DFT results

| Formula | Symmetry | Functional | Result |
|---|---|---|---|
| YCu₂ScTe₄ | P2/m | r2SCAN+rVV10 | m_e* (16° from [10−1]) 0.22 m_0; m_e* (11° from [101]) 0.49 m_0; effective mass of electrons along the crystallographic b axis 0.68 m_0 |
| Rb2Be3S4 | Ibam | r2SCAN meta-GGA | effective mass of electrons along the crystallographic b axis 0.45 m_0; a-axis electron effective mass 0.45 m_0; effective mass of electrons along the crystallographic c axis 0.58 m_0 |
| CsNp(PO₄)₂ | P-3 | r2SCAN meta-GGA | electron mass m* in the basal (ab) plane 14 m_0 |
| CsWBr6 | C2/c | r2SCAN+U+rVV10 | a-axis electron effective mass 1.5 m_0; effective mass of electrons along the crystallographic b axis 3.0 m_0 |
| Mn₂VO₃(PO₄) | Cm | r2SCAN+U | effective mass of electrons along the crystallographic b axis 3.0 m_0; m_e* (4° from [101]) 4.3 m_0; m_e* (23° from [10−1]) 13 m_0 |
| KBeF₃ | P2₁2₁2₁ | r2SCAN meta-GGA | effective mass of electrons along the crystallographic c axis 0.60 m_0; effective mass of electrons along the crystallographic b axis 0.63 m_0; a-axis electron effective mass 0.64 m_0 |
| LiH₂PO₄ | Pna2₁ | r2SCAN meta-GGA | a-axis electron effective mass 0.55 m_0; effective mass of electrons along the crystallographic b axis 0.56 m_0; effective mass of electrons along the crystallographic c axis 0.58 m_0 |
| LiAg₃Pt₂O₆ | C2/m | r2SCAN meta-GGA | effective mass of electrons along the crystallographic b axis 0.42 m_0; m_e* (10° from [10−1]) 0.48 m_0; m_e* (2° from [101]) 0.83 m_0 |
| CsTe2O6 | R-3m | r2SCAN meta-GGA | electron mass m* in the basal (ab) plane 0.70 m_0; effective mass of electrons along the crystallographic c axis 0.13 m_0 |
| HfSnTe₄ | Cmc2₁ | r2SCAN+rVV10 | a-axis electron effective mass 0.31 m_0; effective mass of electrons along the crystallographic c axis 0.55 m_0; effective mass of electrons along the crystallographic b axis 0.61 m_0 |
| Rb2TlBiO4 | I-4 | r2SCAN meta-GGA | electron mass m* in the basal (ab) plane 1.1 m_0; effective mass of electrons along the crystallographic c axis 4.4 m_0 |
| Y3BSe6 | Cmc21 | r2SCAN+rVV10 | a-axis electron effective mass 0.37 m_0; effective mass of electrons along the crystallographic b axis 1.6 m_0; effective mass of electrons along the crystallographic c axis 2.1 m_0 |
| C₁₄H₁₈Cl₂N₆O₆ | P-1 | r2SCAN+rVV10 | effective mass m_n* for electrons 2° away from the a axis 2.5 m_0; m_e* at 3° from the ab-plane normal 24 m_0 |
| AgNiCoF₆ | C2/c | r2SCAN+U | m_e* at 28° from the (100) plane normal 5.9 m_0; [10−1]-direction electron mass 22 m_0 |
| LaY₃Te₆ | P2₁/m | r2SCAN+rVV10 | effective mass of electrons along the crystallographic b axis 0.41 m_0; m_e* at 5° from the ab-plane normal 1.1 m_0; effective mass m_n* for electrons 5° away from the a axis 2.2 m_0 |
| LiCuZrSe₃ | P2₁/m | r2SCAN meta-GGA | effective mass of electrons along the crystallographic b axis 0.31 m_0; effective mass m_n* for electrons 2° away from the a axis 0.45 m_0; m_e* at 2° from the ab-plane normal 5.0 m_0 |